First-principles data

| formula | case | functional | remark | work function shift with respect to the unmodified surface [eV] |
|---|---|---|---|---|
| O adsorbed on clean RuAl(110), coverage 12.0 nm⁻² | 1.00 nm² cell | rev-vdW-DF2//r2SCAN+rVV10 | a rebuilt layer, which a real surface needn't reach; r2SCAN+rVV10 missed its lab check on level shifts; r2SCAN+rVV10's magnetism here may be an artefact | 0.46 |